Calculated properties

crystal, functional, energy relative to the starting structure [eV]
"Si: silicon with 2 B added and 3 Si removed, in charge state −2, structure b5cf2c", PBEsol, -0.27